Computed values

Within r2SCAN+U+rVV10 and HSE06, the rubidium molybdenum chloride Rb₃Mo₂Cl₉ (P6₃/mmc, no. 194) is found to have a largest ω_LO among the polar modes of 348 cm^-1.

CsCeCuS3 (Cmcm) was studied in HSE06 with spin–orbit coupling (remark: The electrons are so heavy that they may hop rather than move in bands, which the calculation assumes), where its intrinsic carrier conc. (T = 900 K) equals 3.1e+16 per cm³.

Within r2SCAN with spin–orbit coupling, p-type transport in A15 Ta₃Sb (remark: The undoped crystal's own electrons and holes change the coefficient by 10 μV/K or more up to 10²¹ per cm³ at 300 K, up to 10²¹ at 600 K and up to 10²¹ at 900 K, and the second set's often at heavier doping and lower temperature too. Those values hang on the overlap, and on giving electrons and holes the same relaxation time. HSE06 gives these bands no gap) is found to have a Seebeck coefficient (1e+18 cm⁻³ doping, 600 K) of 13 uV/K, a Seebeck coefficient (1e+19 cm⁻³ doping, 600 K) of 13 uV/K, a Seebeck coefficient (1e+20 cm⁻³ doping, 600 K) of 16 uV/K and a Seebeck coefficient (1e+21 cm⁻³ doping, 600 K) of 40 uV/K.

Within HSE06 with spin–orbit coupling, electrons as charge carriers in copper aluminum tin sulfide CuAlSnS₄ (Imma, no. 74) is found to have a Seebeck coefficient (1e+18 cm⁻³ doping, 600 K) of -559 uV/K, a Seebeck coefficient (1e+19 cm⁻³ doping, 600 K) of -361 uV/K, a Seebeck coefficient (1e+20 cm⁻³ doping, 600 K) of -171 uV/K and a Seebeck coefficient (1e+21 cm⁻³ doping, 600 K) of -48 uV/K.